Computed values

- K2TaBr6 (potassium tantalum bromide) (Fm-3m), -0.75% biaxial strain in the (001) plane: DFT-r2SCAN density of states within about 0.2 eV of the Fermi level 0.967 states/eV per atom, energy relative to the unstrained cell 0.265 meV/atom, mean in-plane stress, positive in tension -0.171 GPa
- TiW2Al6 intermetallic (C222), at 6 GPa: SCAN density of states within about 0.2 eV of the Fermi level 0.758 states/eV per atom
- alpha-Ti3Au (Pm-3m): WC density of states within about 0.2 eV of the Fermi level 1.638 states/eV per atom, mean Fermi velocity 1.833 10⁵ m/s
- Co2Ga2Se5 (P-3m1), at 3 GPa: rVV10 (remark: doubtful) density of states within about 0.2 eV of the Fermi level 0.270 states/eV per atom
- UNCl (uranium nitride chloride) (P4/nmm): v2-sregTM (remark: doubtful) density of states within about 0.2 eV of the Fermi level 0.845 states/eV per atom, spin polarisation near the Fermi level 99.99 %
- InBiS2 (R-3m), +2.4% biaxial strain in the (0001) plane, other dimensions held: LDA (VWN) density of states within about 0.2 eV of the Fermi level 0.157 states/eV per atom, mean Fermi velocity 10.31 10⁵ m/s
- WCo2Ni2Al5 intermetallic (R3m): DFT-r2SCAN density of states within about 0.2 eV of the Fermi level 0.605 states/eV per atom
- Ru2CuAl6 intermetallic (Immm): r2SCAN+rVV10 density of states within about 0.2 eV of the Fermi level 0.468 states/eV per atom
- Fe4IrAl5 (P4/mmm): PBEsol+SOC density of states within about 0.2 eV of the Fermi level 0.871 states/eV per atom, largest spin moment on one atom 0.762 μB, largest orbital moment on one atom, in size 0.051 μB
- ScPt5As (scandium platinum arsenide) (P4/mmm): LAK density of states within about 0.2 eV of the Fermi level 0.203 states/eV per atom
- Sc2ZnAl intermetallic (P4/mmm): GAM density of states within about 0.2 eV of the Fermi level 0.618 states/eV per atom, mean Fermi velocity 3.459 10⁵ m/s, shear modulus (Hill average) 56.64 GPa, Young's modulus (Hill average) 139.0 GPa, Poisson's ratio (Hill average) 0.227, longitudinal speed of sound in a polycrystal 6.338 km/s
- Ru7Pt intermetallic (Fmm2), -2% uniaxial strain along [010]: WC density of states within about 0.2 eV of the Fermi level 0.870 states/eV per atom